Computed values

Formula; Space group; System; Theory; Remark; Result
monoclinic Mo3SeS5; Cm; -; PBE+D3(BJ); -; E_form -0.95 eV atom⁻¹
rhombohedral chromium silicon telluride; R-3; freestanding sheet, 2L; PBE+D3(BJ); -; "hole effective mass (harmonic mean over directions) 0.289 m₀; maximum local spin moment 3.026 Bohr magnetons"
monoclinic In5GaAlN7; Cm; C at the N position (CN) (site 2 of 7), 1 in every 21 substituted; GGA-PBE; -; calculated energy of the lowest unoccupied state relative to the highest occupied state 0.000 eV
wurtzite HgS; P63mc; (10-10) surface, 3.7 Å film; PET-MAD-S 1.6 (machine-learned potential); -; E_surf 0.18 J/m²
TiNbN2; P-6m2; (11-20) surface, 8.8 Å film; GGA-PBE; doubtful: the run may have ended in a false, metastable or unconverged electronic or spin state; "density of states within about 0.2 eV of the Fermi energy 0.595 states/eV per atom; spin polarization near EF 4.71 %; maximum local spin moment 0.289 Bohr magnetons"
cubic La3Sn; Pm-3m; Al at the Sn position (AlSn), 1 in every 8 substituted; PW91; -; density of states within about 0.4 eV of the Fermi energy 1.230 states/eV per atom
monoclinic FeTaSe4; Cm; freestanding sheet, 1 ML; r2SCAN+rVV10; -; workfunction 5.02 eV
rhombohedral PbSnSb2; R3m; (11-20)-oriented surface, film 8.3 angstroms in thickness; DFT-LDA; doubtful; density of states within about 0.2 eV of the Fermi energy 0.371 states/eV per atom